crystal, system, method, remark, result
non-crystalline SiO₂ with 4.1 surface OH groups per square nanometer, "reaction O-H* + CoCp(CO)2 → O-Co(CO)2* + CpH (CoCp(CO)2 = dicarbonyl(cyclopentadienyl)cobalt) at a full inhibitor layer of (dimethylamino)trimethylsilane (bound by SiMe3(NMe2) + H* → SiC3H9* + C2H7N; 2.8 per nm²), less one molecule per cell,, in-plane cell area 1.45 nm²", r2SCAN+rVV10, one patch of a glass that a learned potential made; the slab has a lower form, reacting H-C distance at the transition state 1.33 Å; reacting Co-O distance at the transition state 2.12 Å; reacting O-H distance at the transition state 1.30 Å; reacting Co-C distance at the transition state (shortest of 5) 1.99 Å; reacting Co-C distance at the transition state (longest of 5) 2.63 Å
non-crystalline HfO₂ with 6.7 surface OH groups per square nanometer, "reaction O-H* + HfCpCl3 → O-HfCl3* + CpH (HfCpCl3 = trichloro(cyclopentadienyl)hafnium) at a full inhibitor layer of butanethiol (bound by BuSH + OH* → C4H9S* + H2O; 3.3 per nm²), in-plane cell area 1.19 nm²", r2SCAN+rVV10, an unconfirmed saddle; one patch of a glass that a learned potential made, reacting H-C distance at the transition state 1.38 Å; reacting Hf-O distance at the transition state 2.07 Å; reacting O-H distance at the transition state 1.29 Å; reacting Hf-C distance at the transition state (shortest of 5) 2.65 Å; reacting Hf-C distance at the transition state (longest of 5) 3.58 Å